{"formula": "Y3CoSi3", "sg": "C2/m", "xc": "r²SCAN", "net magnetic moment μ [μB per atom]": 0.00}
{"formula": "Sc3Hf3FeBi2", "sg": "P-62m", "xc": "r²SCAN", "plasma frequency [eV]": 1.99, "Fermi-surface rms average of v_F [×10⁵ m/s]": 3.18, "interconnect figure of merit ρλ [×10⁻¹⁶ Ω m²]": 41.4, "ħω_p,min [eV]": 1.39, "largest intraband plasma frequency [eV]": 2.83, "resistivity scaling figure of merit ρλ for the best axis [×10⁻¹⁶ Ω m²]": 20.4}
{"formula": "Sr2Ti4O9F2", "sg": "C2/m", "xc": "HSE", "theoretical direct gap E_g^dir [eV]": 4.39, "theoretical electronic band gap E_g with SOC included [eV]": 4.24}
{"formula": "BaEuAg2S2F2", "sg": "P4mm", "xc": "r²SCAN", "NN Eu–F separation [Å]": 2.48, "NN Ba–F separation [Å]": 2.64, "NN Ag–S separation [Å]": 2.69}
{"formula": "Na2SiO2(OH)2·5H2O", "sg": "P2_1", "xc": "HSE", "theoretical direct gap E_g^dir [eV]": 6.77, "theoretical electronic band gap E_g with SOC included [eV]": 6.64}
{"formula": "BaVSbO6", "sg": "P-31c", "xc": "r²SCAN", "CBM effective mass [mₑ]": 1.30}
{"formula": "NaMo3O4(PO4)3", "sg": "P-1", "xc": "r²SCAN+U", "net magnetic moment μ [μB per atom]": 0.00}
{"formula": "BaZrMoN4", "sg": "P2_1/m", "xc": "r²SCAN", "bulk elastic modulus [GPa]": 75}
{"formula": "Ca2GaTcO6", "sg": "P2_1/c", "xc": "r²SCAN", "modulus of the gallium nuclear quadrupole coupling e²Qq/h [MHz]": 6.75, "highest zero-field quadrupole resonance frequency of the Ga nuclei [MHz]": 3.87, "main component V_zz of the EFG tensor at Tc [×10²¹ V/m²]": -8.28, "technetium electric field gradient (EFG) asymmetry parameter": 0.84, "modulus of the technetium nuclear quadrupole coupling e²Qq/h [MHz]": 25.8, "highest zero-field quadrupole resonance frequency of the Tc nuclei [MHz]": 4.05}
{"formula": "Sr2NdPaS6", "sg": "P2_1/c", "xc": "r²SCAN+rVV10 shifted to the HSE06 gap", "refractive index extrapolated to infinite wavelength": 2.36, "ε_inf": 5.56, "refractive index n (λ = 589 nm)": 2.50, "optical birefringence (λ → ∞)": 0.029, "optical anisotropy Δn (589 nm)": 0.035, "V-number": 11}
{"formula": "cubic YSn3", "xc": "r²SCAN", "bulk elastic modulus [GPa]": 63}
{"formula": "C18H13F3INO2", "sg": "P-1", "xc": "r²SCAN+rVV10", "NN C–H separation [Å]": 1.08, "NN C–N separation [Å]": 1.31, "NN C–F separation [Å]": 1.34, "NN C–O separation [Å]": 1.35, "d_NN(C–C) [Å]": 1.37, "NN C–I separation [Å]": 2.11}